DFT results

When Ni5Ir2Mn2 in C2/m, no. 12 is calculated with PBEsol+DMFT, the largest lasting moment of a d shell in the paramagnet is 3.326 μB and the largest instantaneous moment of a d shell is 3.547 μB.